Calculations on gaseous Si(CH2tBu)(OMe)3 (name: trimethoxy(neopentyl)silane) with ωB97X-D3(BJ) yield a centre-to-ligand Si–C distance of 1.859 Å, a center-to-ligand d_min(Si–O) of 1.636 Å, a maximum centre-to-ligand Si–O distance of 1.648 Å, a smallest carbon–silicon–oxygen angle of 108 °, a max. bond angle C-Si-O of 116 ° and a smallest oxygen–silicon–oxygen angle of 105 °.

With B3LYP-D4/C-PCM, we obtain for the first transition state in the aqueous cleavage of the Si-C bond of Si(OH)3-C≡CH (a cluster model of a low-k film, as made or after a plasma) by water (3 further explicit waters, in pure water, associative path; at this point: Si-O forms and 2 H transfers) an internuclear distance of the scissile Si–C bond to the leaving group of 1.872 Å, a magnitude of the imaginary vibrational frequency of 660 cm⁻¹, an internuclear distance of the nascent Si–O bond of 1.818 Å and an entering group–reaction centre–leaving group angle of 87 °.

With ωB97X-D3(BJ), we obtain for gaseous SiMe3(NC4H8)⁺ (doublet, cation of: trimethyl(pyrrolidino)silane) a centre-to-ligand Si–C distance of 1.850 Å, a Si-N internuclear distance of 1.854 Å, a smallest carbon–silicon–carbon angle of 114 °, a widest C–Si–C angle of 115 °, a smallest carbon–silicon–nitrogen angle of 102 ° and a max. bond angle C-Si-N of 105 °.

With B3LYP-D4/C-PCM, we obtain for the third transition state in the aqueous cleavage of the Si-C bond of SiF3-CH2SiH3 (a cluster model of SiC or SiCO) by HF2⁻ (3 further explicit waters, etchant at 1 mol/L, associative path; at this point: Si-C breaks and 3 H transfers) an internuclear distance of the scissile Si–C bond to the leaving group of 2.178 Å and a magnitude of the imaginary vibrational frequency of 1275 cm⁻¹.

Calculations on the transition state of the gas-phase silylation Si(CH3)3(N(CH3)2) + Si2H6 → CH3N(CH3)Si(CH3)2SiH3 + SiH3CH3 (singlet path) with ωB97X-D3(BJ) yield a distance between the Si and C atoms of the bond being made of 2.04 Å and a Mayer bond order of the developing silicon–carbon bond of 0.67.

With B3LYP-D4/C-PCM, we obtain for the second transition state in the aqueous cleavage of the Si-C bond of Si(OH)2F-CH3 (a cluster model of a low-k organosilicate) by OH⁻ (3 further explicit waters, etchant at 1 mol/L, associative path; at this point: Si-C breaks and 2 H transfers) an internuclear distance of the scissile Si–C bond to the leaving group of 2.718 Å and a magnitude of the imaginary vibrational frequency of 347 cm⁻¹.

With ωB97X-D3(BJ), we obtain for the RhCl(CO)2···SiH2ClCH2CHCH2 product complex formed by gas-phase ligand exchange between Rh(CH2CHCH2)(CO)2 and SiH2Cl2 (singlet) a Si–C distance (bond formed in the reaction) of 1.88 Å and a Mayer bond order of the Si–C bond formed in the reaction of 1.04.

With B3LYP-D4/C-PCM, we obtain for aqueous Si(OH)F2-CH2SiH3 (before any attack on the bond shown by the dash) an internuclear distance of the scissile Si–C bond to the leaving group of 1.821 Å.